Computed values

According to r²SCAN, D022 Al3Ta(100) surface (7.7 Å thin film) has a workfunction of 4.37 eV. In experiments on Al3Ta (phase not stated), the work function is 3 eV (1500 K, approximate). According to HSE03, the point defect V_Ge^× (site 1 of 2) in monoclinic Ge2N4Si in #9 (28-atom supercell) has a calculated largest energy gap near the Fermi level of 1.398 eV, a calculated E_LUMO − E_HOMO of 1.240 eV, a net magnetic moment of the simulation cell (spin only) of 4 Bohr magnetons and a largest local magnetic moment (spin contribution) of 0.587 Bohr magnetons. According to PBE, trigonal TaW2(10-10) surface in #164 (3.9 Å thin film) has an average nearest-neighbour interatomic distance of 2.507 Å, a slab thickness between the outermost nuclei of 2.297 Å and a minimum atomic pair distance r_min of 2.374 Å. According to PET-OMAD-S+D3(BJ) (machine-learned potential), Sn2GeSe6 in R-3 has a lowest Γ-point phonon frequency excluding acoustic modes (imaginary reported as negative) of 66.42 cm^-1.